DFT results

r2SCAN gives Ag$_3$CoY$_4$ in No. 123 a shortest Y–Co distance of 2.99 Å and a shortest Y–Ag distance of 3.12 Å.

r2SCAN+U+rVV10 gives Mn$_2$TlNaI$_8$ in No. 147 a shortest Mn–I distance of 2.65 Å, a shortest Na–I distance of 3.10 Å and a shortest Tl–I distance of 4.07 Å.

r2SCAN gives Mo$_6$ZrCs$_8$O$_{24}$ in No. 12 a shortest Mo–O distance of 1.74 Å, a shortest Zr–O distance of 2.10 Å and a shortest Cs–O distance of 2.91 Å.

r2SCAN predicts that GaRu$_3$Mn$_2$ in No. 65 has a shortest Mn–Ru distance of 2.57 Å and a shortest Ru–Ga distance of 2.59 Å.

r2SCAN+rVV10 gives C15H9BrN2O3S in P-1 a shortest C–H distance of 1.08 Å, a shortest C–O distance of 1.22 Å, a shortest O–N distance of 1.22 Å, a shortest C–N distance of 1.30 Å, a shortest C–C distance of 1.38 Å and a shortest C–S distance of 1.72 Å.

r2SCAN gives WNaKO$_2$F$_4$ in No. 129 a shortest W–O distance of 1.76 Å, a shortest W–F distance of 1.93 Å, a shortest Na–O distance of 2.25 Å and a shortest K–F distance of 2.88 Å.

r2SCAN predicts that Au$_2$Ag$_5$Cu in No. 55 has a shortest Cu–Au distance of 2.66 Å, a shortest Cu–Ag distance of 2.72 Å and a shortest Ag–Ag distance of 2.83 Å.

r2SCAN+U predicts that PtNi$_3$O$_6$ in No. 146 has a shortest Ni–O distance of 1.96 Å and a shortest Pt–O distance of 1.99 Å.

r2SCAN+rVV10 predicts that Pa$_2$MgRb$_2$Te$_6$ in No. 12 has a shortest Mg–Te distance of 3.03 Å, a shortest Pa–Te distance of 3.09 Å and a shortest Rb–Te distance of 3.63 Å.

r2SCAN gives Cr6NiRh5 in Immm a shortest Cr–Rh distance of 2.59 Å and a shortest Cr–Ni distance of 2.62 Å.

r2SCAN+U predicts that UK$_2$Cl$_4$F$_2$ in No. 2 has a shortest U–F distance of 2.09 Å, a shortest U–Cl distance of 2.68 Å and a shortest K–F distance of 2.76 Å.

r2SCAN+U gives Pu$_2$CdK$_3$O$_9$ in No. 8 a shortest Pu–O distance of 1.94 Å, a shortest Cd–O distance of 2.25 Å and a shortest K–O distance of 2.95 Å.

r2SCAN+U+rVV10 gives Co$_2$CdCsBr$_8$ in No. 148 a shortest Co–Br distance of 2.37 Å, a shortest Cd–Br distance of 2.76 Å and a shortest Cs–Br distance of 3.78 Å.

r2SCAN gives Sn$_2$Cu$_2$Ba in No. 139 a shortest Cu–Sn distance of 2.64 Å and a shortest Ba–Cu distance of 3.62 Å.

r2SCAN+rVV10 predicts that Tl$_2$RbIF$_2$ in No. 11 has a shortest Tl–F distance of 2.41 Å, a shortest Rb–F distance of 2.72 Å and a shortest Tl–I distance of 3.33 Å.

r2SCAN gives Sc2Hf in C2/m a shortest Hf–Hf distance of 3.06 Å, a shortest Sc–Sc distance of 3.07 Å and a shortest Sc–Hf distance of 3.11 Å.

r2SCAN predicts that Al$_{11}$MnMg$_{17}$ in No. 8 has a shortest Mn–Al distance of 2.62 Å, a shortest Al–Al distance of 2.67 Å, a shortest Mg–Al distance of 2.86 Å, a shortest Mg–Mn distance of 2.86 Å and a shortest Mg–Mg distance of 2.98 Å.

r2SCAN gives K3SbBr2F6 in C2/m a shortest Sb–F distance of 1.89 Å, a shortest K–F distance of 2.81 Å and a shortest K–Br distance of 3.12 Å.

r2SCAN predicts that Zr3Pd7 in C2/m has a shortest Zr–Pd distance of 2.76 Å and a shortest Pd–Pd distance of 2.83 Å.

r2SCAN+U+rVV10 predicts that VNa$_6$Br$_8$ in No. 225 has a shortest V–Br distance of 2.69 Å and a shortest Na–Br distance of 2.92 Å.

r2SCAN predicts that Rh$_2$MgSc$_2$ in No. 71 has a shortest Mg–Rh distance of 2.61 Å and a shortest Sc–Rh distance of 2.72 Å.

r2SCAN+rVV10 gives BiAc$_2$N in No. 129 a shortest Ac–N distance of 2.38 Å and a shortest Ac–Bi distance of 3.53 Å.

r2SCAN+U predicts that ZrURa$_2$O$_6$ in No. 225 has a shortest Zr–O distance of 2.11 Å, a shortest U–O distance of 2.25 Å and a shortest Ra–O distance of 3.09 Å.

r2SCAN predicts that ZnRhSc$_4$ in No. 216 has a shortest Sc–Rh distance of 2.65 Å, a shortest Zn–Zn distance of 2.85 Å and a shortest Sc–Zn distance of 2.93 Å.

r2SCAN gives Ga$_3$Ir$_2$NiTi$_3$ in No. 189 a shortest Ni–Ga distance of 2.43 Å, a shortest Ir–Ga distance of 2.62 Å and a shortest Ti–Ir distance of 2.67 Å.

r2SCAN gives Al$_4$CuPtCa$_2$ in No. 38 a shortest Cu–Al distance of 2.49 Å, a shortest Pt–Al distance of 2.55 Å, a shortest Ca–Cu distance of 2.91 Å and a shortest Ca–Pt distance of 2.91 Å.

r2SCAN+U predicts that MnMg$_2$O$_3$ in No. 71 has a shortest Mg–O distance of 2.08 Å and a shortest Mn–O distance of 2.15 Å.

r2SCAN gives MgAl2O4 in R3m a shortest Al–O distance of 1.81 Å and a shortest Mg–O distance of 1.90 Å.

r2SCAN gives NpZnSr$_2$O$_6$ in No. 12 a shortest Np–O distance of 2.05 Å, a shortest Zn–O distance of 2.09 Å and a shortest Sr–O distance of 2.51 Å.

r2SCAN predicts that B2 CdNd has a shortest Nd–Cd distance of 3.33 Å.

r2SCAN predicts that Tl6MoO12 in R-3 has a shortest Mo–O distance of 1.92 Å and a shortest Tl–O distance of 2.12 Å.

r2SCAN+rVV10 predicts that CaLiK$_2$I$_5$ in No. 36 has a shortest Li–I distance of 2.66 Å, a shortest Ca–I distance of 3.08 Å and a shortest K–I distance of 3.46 Å.